DFT results

When Ni3Pt (001) [C2/c] (5.5 Å thin film) is calculated with LDA, the work function is 5.24 eV.

When CSi5 [P3m1] is calculated with GFN1-xTB (tight binding), the density of states within about 0.4 eV of the Fermi level is 0.087 states/eV per atom.

We ran PBEsol on a (0001) slab of Fe (thickness ≈ 10 Å, Cu substituted for the outermost Fe) (remark: doubtful) and found that its density of states within about 0.2 eV of the Fermi level is 0.928 states/eV per atom.

When the neutral Ta vacancy (V_{Ta}) in STaTe [I-4m2] (vs. pure elements, 24 atoms/cell) is calculated with PET-OMat-S (machine-learned potential), the defect formation energy is 2.41 eV.

When a neutral Hf vacancy in HfTiC2 [R-3m] (28-atom cell, from the pure elements) is calculated with PET-OMat-S (machine-learned potential), the defect formation energy is 8.60 eV.

When Co6TaW [P-6m2] is calculated with r2SCAN, the density of states within about 0.4 eV of the Fermi level is 0.820 states/eV per atom.

When ordered Sn0.25Si0.75 [Fmm2] is calculated with r2SCAN, the energy of formation is 0.21 eV/atom.

We ran PBE on the (10-10) surface of wurtzite GaAs [P63mc] (3.5 Å film) and found that its mean distance to the nearest neighbour is 2.457 Å, its distance between the film's outermost nuclei is 1.860 Å and its shortest distance between two atoms is 2.457 Å.

We ran PBEsol on O5PTa (100) [P4/nmm] (12.9 Å thin film) and found that its ionization energy is 7.82 eV.

When the neutral In vacancy (V_{In}) (site 3 of 4) in ordered InP0.75As0.25 [R3m] (biaxially strained by +1% in the (0001) plane ({111} in cubic notation), cell of 32 atoms) is calculated with PBEsol, the mean outward shift of the defect site's first shell of neighbours is -0.229 Å and the largest shift of a host atom is 0.516 Å.

We ran PBEsol on CGeSi6 [Pm] and found that its density of states within about 0.4 eV of the Fermi level is 0.103 states/eV per atom and its energy of mixing from GeSi3 and CSi3 in the R3m structure is 50.90 meV/atom.

When the (001) surface plane of reidite (O4SiZr) [I41/a] (8.0 Å thin film) is calculated with PBE, the ionization energy is 7.37 eV.

We ran PW91 on ordered Ge0.75Si0.25 [P3m1] (remark: doubtful: so small a gap may close between the k-points) and found that its calculated band gap is 0.03 eV.

We ran HSE06@PBE on ordered In0.5GaAl0.5O3 [Cm] and found that its calculated widest gap near the Fermi level is 3.706 eV and its calculated gap between filled and empty levels is 3.706 eV.

We ran GLLB-SC on a 2D slab of S2SnZn [R3m] (3L) and found that its calculated band gap is 2.09 eV.

When the (11-20) surface of Al3InAsSb3 [R3m] (4.3 Å film) is calculated with rev-vdW-DF2, the electron affinity is 3.47 eV.

We ran MACE-MPA-0 (machine-learned potential) on C2MoTa [P-6m2] and found that its energy of formation is -0.20 eV/atom.

When HfPtS2Se2 [Pm] is calculated with rev-vdW-DF2, the mean spacing of the layers is 5.923 Å.

When In incorporated on the Hf sublattice (In_{Hf}) (4-fold site) in Hf3N4 [I41/amd] (1 out of 12) is calculated with PBE (remark: doubtful: it includes the strain energy of another functional's geometry), the substitution energy is 5.39 eV.

When a neutral Cd-on-Ga antisite defect (Cd_{Ga}) in spinel CdGa2O4 (28-site supercell) is calculated with LDA (remark: doubtful: the moment doesn't fit the electron count, so bands are partly filled on this k-mesh), the net spin moment of the cell is 0.625 μB and the largest spin moment on one atom is 0.102 μB.

We ran r2SCAN on Si4TaTi (110) [F222] (4.1 Å thin film) and found that its calculated band gap is 0.00 eV.

When Sr2HfTiO6 [I4/m] is calculated with PBEsol (remark: doubtful), the mean electron mass is 0.77 m_e.

We ran optB88-vdW on a 2D slab of NbS2Te2Zr [P2/m] (1L nanosheet) and found that its cleavage energy is 0.44 J/m2.

When Sn3GeSe8 [P2/m] is calculated with MACE-MPA-0+D3(BJ) (machine-learned potential), the volume is 24.8 Å³/atom.